[r2SCAN+rVV10] (2×1)-reconstructed Si(100) carrying one Cl on every dimer atom, etch step (*Si)2(*SiCl)SiCl + Cl(g) → (*Si)2SiCl2 + *SiCl• (Cl• breaking the Si-Si dimer bond), 1.18 nm² surface cell (remark: not checked against measurements; without the halogen atom's spin-orbit coupling): pre-reaction adsorption energy, negative for a bound state = -0.30 eV, reaction energy ΔEr from the isolated reactants to the product = -1.60 eV
[HSE06-D3(BJ)//r2SCAN+rVV10 with a ωB97M-V cluster correction] a-SiO2 with 4.1 surface OH sites per nm², etch step (*O)3SiF + H2(g) → (*O)2SiHF + *OH (H2 breaking the Si-O back bond), Si site with initial bond lengths Si-F 1.58 Å and Si-O 1.60, 1.61, 1.63 Å, breaking the 1.63 Å bond, 1.45 nm² cell (remark: not checked against measurements; one patch of a glass that a learned potential made; one site of one small amorphous model; the reference surface relaxed to a lower form; the surface is metastable, as it has a lower form): pre-reaction adsorption energy (negative = favorable) = -0.07 eV, energy of the product state with respect to the non-interacting reactants = 0.12 eV
[RPBE//r2SCAN+rVV10] a-Si3N4 (NH2 areal density = 4.3 nm⁻², NH areal density = 4.3 nm⁻²), etch step (*N)2(*NH)Si(NH2) + H2O(g) → (*N)2Si(NH2)(OH) + *NH2 (H2O breaking the Si-N back bond (to *NH)), Si site with initial Si-N bond lengths of 1.71, 1.71, 1.81 and 1.85 Å, cleavage of the 1.71 Å bond, 1.16 nm² surface cell (remark: not checked against measurements; one patch of a glass that a learned potential made; one site of one small amorphous model; the surface is metastable, as it has a lower form): pre-reaction adsorption energy (negative = favorable) = -0.23 eV, product energy relative to the separated reactants at the best site found = 2.40 eV
[ωB97M-V//r2SCAN+rVV10 with a CCSD(T) cluster correction] Ge(001)-(2×1):H, reaction GaCl3(g) + H* → GaCl2* + HCl(g) (exchange with a surface group; the two bonds swap partners) at a surface Ge atom, 2.56 nm² surface cell (remark: not checked against measurements): adsorption energy prior to reaction, negative for binding = -0.81 eV, E(separated products) − E(separated reactants) = -0.04 eV, reaction energy excluding product desorption (separated reactants to adsorbed products) = -0.40 eV, energy required to desorb the gaseous product = 0.36 eV
[rev-vdW-DF2//r2SCAN+rVV10] β-ZrF4(100) slab, ligand transfer F* + TiCl4 → Cl* + TiFCl3, which hands Cl to a top Zr atom (originally bonded to 6 F), 1.54 nm² surface cell (remark: not checked against measurements): pre-reaction adsorption energy, negative for a bound state = -0.54 eV, energy of reaction between the separated reactants and the separated products = 0.07 eV, E(adsorbed products) − E(separated reactants) = -0.22 eV, E_des(product) = 0.29 eV
[HSE06-D3(BJ)//r2SCAN+rVV10] clean (2×1)-reconstructed Si0.5Ge0.5(001) under −2.0% epitaxial strain, matched to Si, reaction SiH4(g) → SiH3* + H* (dissociative adsorption) at the two atoms of one dimer (bare Ge and bare Ge), 2.36 nm² surface cell (remark: not checked against measurements; one random arrangement of the alloy): adsorption energy prior to reaction, negative for binding = -0.42 eV, overall reaction energy, from the separated reactants to the product = -1.60 eV
[RPBE//r2SCAN+rVV10] pristine TiN(100) surface, etch step *Ti + *NH2 + HF(g) → *Ti-F + NH3(g) (HF turning NH2 into NH3; once the site has reacted with 2 HF), 1.16 nm² surface cell (remark: not checked against measurements): pre-reaction adsorption energy, negative for a bound state = -0.24 eV, energy of reaction between the separated reactants and the separated products = -0.63 eV, ΔE (separated reactants → separated products, best site) = -0.73 eV
[RPBE//r2SCAN+rVV10] clean GaN(10-10) surface, reaction Ga(CH3)3(g) → Ga(CH3)2* + CH3* (dissociative adsorption; Ga(CH3)2 goes to the N atom and CH3 to the Ga atom) at two top atoms that surface each other across a trough (bare Ga and bare N), 1.32 nm² surface cell (remark: not checked against measurements): adsorption energy prior to reaction, negative for binding = -0.15 eV, overall reaction energy, from the separated reactants to the product = -0.66 eV
[RPBE//r2SCAN+rVV10] clean (2×4)-reconstructed (001) surface of InP with mixed dimers, reaction CBr4(g) → CBr3* + Br* (dissociative adsorption; CBr3 goes to the In atom and Br to the P atom) at the two atoms of one dimer (bare In and bare P), 2.77 nm² surface cell (remark: not checked against measurements): adsorption energy prior to reaction, negative for binding = -0.05 eV, overall reaction energy, from the separated reactants to the product = -0.54 eV, energy of the product at the best site found, relative to the separated reactants = -1.63 eV
[r2SCAN+rVV10] AlN(10-10), with one OH on each top Al and one H on each top N, etch step *Al + *OH + HF(g) → *Al-F + H2O(g) (HF turning OH into H2O), 0.93 nm² cell (remark: not checked against measurements; the surface is metastable, as it has a lower form): pre-reaction adsorption energy (negative = favorable) = -0.80 eV, net energy change from isolated reactants to isolated products = -0.43 eV, overall reaction energy at the best site identified (reactants and products both separated) = -0.43 eV, final-state energy relative to the separated reactants (products still adsorbed) = -0.92 eV, E_des of the gaseous product = 0.49 eV
[RPBE//r2SCAN+rVV10] clean GaAs(110) surface, reaction AsH3(g) → AsH2* + H* (dissociative adsorption; AsH2 goes to the Ga atom and H to the As atom) at two bonded surface atoms (bare Ga and bare As), 1.35 nm² surface cell (remark: not checked against measurements): adsorption energy prior to reaction, negative for binding = -0.04 eV, overall reaction energy, from the separated reactants to the product = -0.10 eV
[rev-vdW-DF2//r2SCAN+rVV10] amorphous HfO2 with 6.7 F per nm², ligand transfer F* + AlCl2(CH3) → Cl* + AlFCl(CH3), which hands Cl to a top Hf atom (originally bonded to 5 F and 1 O), 1.19 nm² cell (remark: not checked against measurements; one patch of a glass that a learned potential made; the surface is metastable, as it has a lower form): pre-reaction adsorption energy, negative for a bound state = -1.86 eV, energy of reaction between the separated reactants and the separated products = 0.00 eV, E(adsorbed products) − E(separated reactants) = -1.69 eV, E_des(product) = 1.69 eV
[r2SCAN+rVV10] OH-covered a-InGaZnO4 with 6.9 OH nm⁻², reaction O-H* + ZnEt2 → O-ZnEt* + C2H6 (first ligand exchange), 1.16 nm² surface cell (remark: not checked against measurements; one patch of a glass that a learned potential made): adsorption energy prior to reaction, negative for binding = -1.31 eV, E(separated products) − E(separated reactants) = -1.50 eV, ΔE_rxn from the separated reactants to the separated products, at the most favourable site found = -1.71 eV, reaction energy excluding product desorption (separated reactants to adsorbed products) = -1.88 eV, energy required to desorb the gaseous product = 0.38 eV
[ωB97M-V//r2SCAN+rVV10] otherwise H-covered 4H-SiC(0001) with bilayer steps, reaction SiH2Cl2(g) → SiHCl2* + H* (dissociative adsorption) at two neighbouring atoms of a step's edge (bare C and bare C), 2.62 nm² cell (remark: not checked against measurements): adsorption energy prior to reaction, negative for binding = -0.37 eV, overall reaction energy, from the separated reactants to the product = -4.15 eV